First-principles data

LaO4Ta (Pbca) | r²SCAN | formation energy: -3.50 eV per atom